Formula & Case & Theory & Remark & Initial-state O 1s core-level binding energy shift relative to the O average in the defect-free film [eV] & Initial-state ΔBE(O 1s) vs. the same atom without the defect [eV] \\
\hline
amorphous InGaZnO4 & O atom (bonded to 1 In, 1 Ga and 1 Zn; 3.43 Å from the defect) at an O vacancy (charge 0; the missing O was bonded to 3 In; nearest metals In at 1.7 Å, In at 1.8 Å, In at 2.1 Å, Zn at 3.1 Å and In at 3.2 Å) & r2SCAN meta-GGA & not checked against measurements; a learned potential made the glass; with the core hole its sign may differ & -0.36 & 0.12 \\